| Crystal | Symmetry | System | Functional | Remark | Average outward movement of the atoms coordinating the defect site [Å] | Maximum host-atom displacement [Å] |
|---|---|---|---|---|---|---|
| BaPtBi | P-6m2 | neutral Pt-on-Bi antisite, 24-atom cell | r²SCAN | - | -0.123 | 0.128 |
| Hf2Nb2CN3 | #123 | neutral Hf vacancy (next to 2 C and 4 N), calculated in a cell of 32 atoms | r²SCAN | - | 0.010 | 0.153 |
| Ba2F2BrI | #99 | neutral Br-on-I antisite defect, calculated in a cell of 24 atoms | HSE06 | - | -0.013 | 0.044 |
| W2Mo3AlN6 | #156 | neutral W vacancy (site 2 of 2), calculated in a cell of 48 atoms | r²SCAN | - | -0.059 | 0.255 |
| Hf3Zr4TiN8 | #8 | neutral Zr vacancy (site 3 of 4), calculated in a cell of 48 atoms | r²SCAN | - | 0.070 | 0.103 |
| CsFeMo2O8 | #147 | neutral O vacancy (4-fold site), calculated in a cell of 36 atoms | r²SCAN | not the ground state | 0.202 | 0.253 |
| Sc3AuO | #140 | neutral O vacancy, calculated in a cell of 30 atoms | r²SCAN | - | 0.027 | 0.062 |
| Mg2Cd3S5 | #160 | neutral Mg vacancy (site 1 of 2), calculated in a cell of 30 atoms | r²SCAN | - | 0.077 | 0.176 |
| ScPt5P | #123 | neutral Pt-on-Sc antisite defect, calculated in a cell of 28 atoms | r²SCAN | - | -0.003 | 0.024 |
| Ca2Pd3Ag | P63/mmc | neutral Pd vacancy, 36-atom cell | r²SCAN | - | -0.038 | 0.097 |
| La4Zn3Bi8 | Fmm2 | neutral Zn-on-Bi antisite (site 2 of 3), 30-atom cell | PBEsol | - | -0.032 | 0.144 |
| NbPdGe | #189 | neutral Pd-on-Ge antisite defect (next to 3 Nb and 6 Pd), calculated in a cell of 27 atoms | r²SCAN | - | 0.019 | 0.115 |
| SnGeSi4 | #156 | neutral Si-on-Sn antisite defect (next to 3 Ge and 1 Si), calculated in a cell of 36 atoms | r²SCAN | - | -0.178 | 0.195 |
| edgarite (Nb3FeS6) | P6322 | neutral Nb vacancy (site 1 of 2), 40-atom cell | r²SCAN | - | -0.010 | 0.134 |
| MnCo3Al4 | #123 | neutral Co vacancy (site 2 of 2), calculated in a cell of 32 atoms | r²SCAN | doubtful | -0.041 | 0.058 |
| MgCd2Zn3Se6 | #156 | neutral Se vacancy (site 2 of 6), calculated in a cell of 36 atoms | r²SCAN | - | -0.346 | 0.598 |
| Sr6AgIn | #12 | neutral Ag vacancy, calculated in a cell of 32 atoms | r²SCAN | - | 0.090 | 0.095 |
| CaCu2Al | #194 | neutral Cu vacancy, calculated in a cell of 32 atoms | r²SCAN | - | 0.004 | 0.129 |
| AcGaF6 | #166 | neutral F vacancy, calculated in a cell of 24 atoms | HSE06 | - | -0.182 | 0.184 |
| TiPtS3Se | Cm | neutral Pt vacancy, 36-atom cell | r2SCAN+D3(BJ) | - | -0.181 | 1.293 |
| Pt3Cu2Al3 | P4mm | neutral Pt-on-Al antisite (next to 6 Al, 4 Cu and 2 Pt), 32-atom cell | r²SCAN | - | -0.005 | 0.211 |
| Ru2Ni3CuAl6 | #99 | neutral Cu-on-Al antisite defect (site 1 of 6), calculated in a cell of 48 atoms | r²SCAN | - | -0.008 | 0.012 |
| La8Bi4SbTe3 | #166 | neutral Bi vacancy (site 2 of 2), calculated in a cell of 32 atoms | r²SCAN | - | -0.009 | 0.066 |
| Sn2ZnO3 | #31 | neutral O vacancy (next to 2 Sn and 1 Zn), calculated in a cell of 24 atoms | r2SCAN+rVV10 | - | -0.264 | 0.410 |
| cesium tribromocuprate(II) (CsCuBr3) | #20 | neutral Cu vacancy, calculated in a cell of 40 atoms | r²SCAN | - | 0.410 | 0.870 |
| Mg3Cd2HgTe6 | #8 | neutral Cd vacancy (site 1 of 2), calculated in a cell of 36 atoms | r²SCAN | - | -0.211 | 0.299 |
| Ta2Nb6AsP7 | Pm | neutral Nb vacancy (site 6 of 6), 32-atom cell | r²SCAN | - | -0.011 | 0.079 |
| Au7GaSn2Sb2 | #139 | neutral Ga-on-Au antisite defect (10-fold site), calculated in a cell of 24 atoms | r²SCAN | - | 0.013 | 0.597 |
| SrSnS2F | P4/nmm | neutral Sr vacancy, 40-atom cell | r²SCAN | - | 0.234 | 0.253 |
| Au4In3Sn2Sb | #156 | neutral Au vacancy (next to 1 Au, 4 In and 3 Sn), calculated in a cell of 30 atoms | r²SCAN | - | -0.143 | 0.216 |
| W2GeSi3 | P21/m | neutral Ge vacancy, 24-atom cell | r²SCAN | - | -0.048 | 0.149 |
| HfNb2Ti3C6 | #12 | neutral Ti vacancy (site 1 of 2), calculated in a cell of 36 atoms | r²SCAN | - | 0.084 | 0.102 |